Na1 O5 P1 Te1 (space group P-1), holes in the valence band; HSE06+SOC; thermoelectric power at 300 K and a carrier density of 1e+18 cm⁻³ 621 μV K⁻¹; thermoelectric power at 300 K and a carrier density of 1e+19 cm⁻³ 423 μV K⁻¹; thermoelectric power at 300 K and a carrier density of 1e+20 cm⁻³ 232 μV K⁻¹; thermoelectric power at 300 K and a carrier density of 1e+21 cm⁻³ 72 μV K⁻¹
Ba2InAsS5 (space group Cmc21), electrons; r2SCAN+SOC; thermoelectric power at 300 K and a carrier density of 1e+18 cm⁻³ -573 μV K⁻¹; thermoelectric power at 300 K and a carrier density of 1e+19 cm⁻³ -376 μV K⁻¹; thermoelectric power at 300 K and a carrier density of 1e+20 cm⁻³ -186 μV K⁻¹; thermoelectric power at 300 K and a carrier density of 1e+21 cm⁻³ -33 μV K⁻¹
O5 Sr2 W1 (space group C2/c), holes in the valence band; r2SCAN+SOC; thermoelectric power at 300 K and a carrier density of 1e+18 cm⁻³ 620 μV K⁻¹; thermoelectric power at 300 K and a carrier density of 1e+19 cm⁻³ 422 μV K⁻¹; thermoelectric power at 300 K and a carrier density of 1e+20 cm⁻³ 228 μV K⁻¹; thermoelectric power at 300 K and a carrier density of 1e+21 cm⁻³ 73 μV K⁻¹
beta-hafnium oxyphosphate, holes in the valence band; HSE06+SOC; thermoelectric power at 300 K and a carrier density of 1e+18 cm⁻³ 670 μV K⁻¹; thermoelectric power at 300 K and a carrier density of 1e+19 cm⁻³ 472 μV K⁻¹; thermoelectric power at 300 K and a carrier density of 1e+20 cm⁻³ 274 μV K⁻¹; thermoelectric power at 300 K and a carrier density of 1e+21 cm⁻³ 94 μV K⁻¹
Ca2 O4 Ti1 (space group Fddd), holes in the valence band; HSE06+SOC; thermoelectric power at 300 K and a carrier density of 1e+18 cm⁻³ 714 μV K⁻¹; thermoelectric power at 300 K and a carrier density of 1e+19 cm⁻³ 516 μV K⁻¹; thermoelectric power at 300 K and a carrier density of 1e+20 cm⁻³ 322 μV K⁻¹; thermoelectric power at 300 K and a carrier density of 1e+21 cm⁻³ 148 μV K⁻¹
GST-124 (GeSb2Te4) (space group R3m), free carriers (electrons); HSE06+SOC; thermoelectric power at 300 K and a carrier density of 1e+18 cm⁻³ 11 μV K⁻¹; thermoelectric power at 300 K and a carrier density of 1e+19 cm⁻³ -25 μV K⁻¹; thermoelectric power at 300 K and a carrier density of 1e+20 cm⁻³ -20 μV K⁻¹; thermoelectric power at 300 K and a carrier density of 1e+21 cm⁻³ -60 μV K⁻¹
Bi2 S1 Se2 (space group Immm), holes in the valence band; r2SCAN+SOC (remark: The undoped crystal's own electrons and holes change the coefficient by 10 μV/K or more up to 10¹⁹ per cm³ at 300 K, up to 10²⁰ at 600 K and up to 10²⁰ at 900 K, and the second set's often at heavier doping and lower temperature too. Those values, of which some even have their sign reversed, hang on the gap, and on giving electrons and holes the same relaxation time. r2SCAN usually makes a gap too narrow. HSE06 gives these bands a gap of 0.10 eV); thermoelectric power at 300 K and a carrier density of 1e+18 cm⁻³ 89 μV K⁻¹; thermoelectric power at 300 K and a carrier density of 1e+19 cm⁻³ 222 μV K⁻¹; thermoelectric power at 300 K and a carrier density of 1e+20 cm⁻³ 119 μV K⁻¹; thermoelectric power at 300 K and a carrier density of 1e+21 cm⁻³ 47 μV K⁻¹
V2Mo2O11 (space group R-3m), electrons; r2SCAN+SOC (remark: The undoped crystal's own electrons and holes change the coefficient by 10 μV/K or more up to 10¹⁹ per cm³ at 900 K, and the second set's often at heavier doping and lower temperature too. Those values hang on the gap, and on giving electrons and holes the same relaxation time. r2SCAN usually makes a gap too narrow. HSE06 gives these bands a gap of 1.74 eV); thermoelectric power at 300 K and a carrier density of 1e+18 cm⁻³ -527 μV K⁻¹; thermoelectric power at 300 K and a carrier density of 1e+19 cm⁻³ -334 μV K⁻¹; thermoelectric power at 300 K and a carrier density of 1e+20 cm⁻³ -164 μV K⁻¹; thermoelectric power at 300 K and a carrier density of 1e+21 cm⁻³ -84 μV K⁻¹